Within rev-vdW-DF2, NH2NH adsorbed on Rh(211) precovered with 1.7 hfac per nm² (1.78 nm² cell, hfac: hexafluoroacetylacetonate) (remark: the layer rearranges into a higher form than its reference, and a lower one may exist; the layer has a lower arrangement that the search missed; the search may have missed a lower arrangement of the layer) is found to have a net Bader charge on the adsorbate of 0.08 e, a work function change on adsorption of -0.24 eV and a highest harmonic wavenumber of the adsorbate of 3451 cm-1.

the reaction MoH2Cp2* → MoHCp2* + H* on Mo/Si-terminated tetragonal MoSi2(110) was studied in harmonic transition-state theory on r2SCAN+rVV10//rev-vdW-DF2 (remark: the same calculation in rev-vdW-DF2 missed its lab check on barriers), where its log10 of the forward rate constant in s⁻¹ (200 °C) equals 9.3, its log10 of the forward rate constant in s⁻¹ (300 °C) equals 10.0, its log10 of the forward rate constant in s⁻¹ (400 °C) equals 10.5, its log10 of the backward rate constant in s⁻¹ (300 °C, per site at unit coverages) equals 12.5 and its log10 of the reaction probability per collision from the gas (300 °C) equals 0.0.

The Ta_Hf–C_O center in monoclinic HfO2 (charge -2, spin 1/2, on the O site with 4 Hf at a mean 2.20 Å, about C1 symmetry, nucleus: C with 1 Ta at 2.03 Å and 3 Hf at 2.14 to 2.19 Å, part of the defect, 2.03 Å from the atom with the most spin) was studied in r2SCAN on HSE06 geometries (remark: in a test radical the isotropic part was over 25% off the all-electron value), where its isotropic ¹³C hyperfine coupling a equals -11.2 MHz and its axial ¹³C hyperfine coupling b (A∥ = a + 2b) equals 2.84 MHz.

A surface O atom (bonded to Si, and to Al of the adsorbate; 1.5 Å below the adsorbate-free surface's top heavy atom) beside reacted AlCl3 (split into AlCl2 (on O) and CH3Cl (with CH3 from the slab, with no bond to the surface)) on OCH3-terminated α-cristobalite SiO2(101) (4.9 OCH3/nm²) (adsorbate coverage of 0.61 per nm²) was studied in r2SCAN on r2SCAN+rVV10 geometries (remark: other products may be lower), where its Bader charge of O (ground state) equals -1.62 e and its Bader charge of O (with the core hole, counting its charge) equals -0.90 e.

Sb_N in AlN (charge +2, spin 1, about Cs symmetry, nucleus: Al with 4 N at 1.84 to 1.95 Å and 1 Al at 2.58 Å, 4.68 Å from the atom with the most spin, mean of 2 alike) was studied in r2SCAN on HSE06 geometries (remark: the isotropic part lacks core polarization), where its isotropic ²⁷Al hyperfine coupling a equals 6.64 MHz and its axial ²⁷Al hyperfine coupling b (A∥ = a + 2b) equals 1.33 MHz.

Within HSE06, C on O's site in bixbyite In2O3 (Ia-3) (net spin 1 μB at charge +3 and 0 μB at charge +2) (remark: it has rearranged away from the named sites; a lower state was found; one charge is never the lowest (negative U); such energies were too low in their lab check) is found to have a vertical photoionization energy (electron release from charge +2) of 2.02 eV.

Within HSE06 at r2SCAN's lattice, the O_i–Ge_La center in hexagonal La2O3 (P-3m1) (charge -1, C1 but nearly Cs symmetry, local vibrational mode: the 2nd highest of 5, mostly of atoms other than the defect's O) (remark: its lab check passed, but had no case like this; the structure may be metastable in r2SCAN; the structure changed as it relaxed) is found to have a harmonic wavenumber of 686 cm-1.

The band of the antisymmetric C-H stretch of CH3 bonded to N (2 modes per cell) at the reacting site before the step SiMe3* → SiMe2* + Me* (earlier: SiMe3(NMe2) dissociates at its bond to NMe2) on bare Ir(111) (1.0 nm² cell) was studied in rev-vdW-DF2 (remark: not checked against measurements), where its infrared intensity (per cell, field normal to the surface) equals 1.4 km/mol.

HF2⁻/NH4⁺ attack on the Si–N bond of Si(OSiH3)2(NH2)–NHSiH3 (SiON cluster model) in water (3 extra explicit H2O, [preassociated etchant] = 1 M, associative mechanism) was studied in PBE0-D3(BJ)/SMD//B3LYP-D4 (remark: this method missed its lab check; the change with temperature is unreliable; probably overstates the barrier, as another protonated group would leave first; ωB97M-V's Si-N barriers are far below those from measured etch rates), where its log10 of the Eyring rate per bond in s⁻¹ (80 °C, 1 mol/L of preassociated etchant) equals 6.4.

An ordered monolayer of the thiol C10H5F17S (R-SH → RS* + ½ H2, R = 1H,1H,2H,2H-perfluorodecyl) on bare Pd(111) (2.54 molecules per nm², 1 per cell) was studied in rev-vdW-DF2 (remark: this kind of calculation missed its lab check; r2SCAN+rVV10's magnetism here may be an artefact), where its monolayer thickness (from the uncoated surface's top atom to the molecules', not counting H) equals 11.0 Å.

Within rev-vdW-DF2, the reaction (CH3)3CNH2* → CH3C(CH2)(CH3)NH2* + H* on Mo(110) precovered with 10.7 CO per nm² (1.12 nm² cell) (remark: this method missed its lab check on clean surfaces' barriers; any barrier to entering the layer is left out) is found to have an energy of the transition state relative to the gas-phase reactant of 0.29 eV.

Within detailed balance with unit sticking on r2SCAN+rVV10//rev-vdW-DF2, POF3 on Pt(111) (remark: the same calculation in rev-vdW-DF2 missed its lab check on binding energies) is found to have a log10 of the desorption rate constant in s⁻¹ (200 °C) of 11.0, a log10 of the desorption rate constant in s⁻¹ (300 °C) of 11.7 and a log10 of the desorption rate constant in s⁻¹ (400 °C) of 12.1.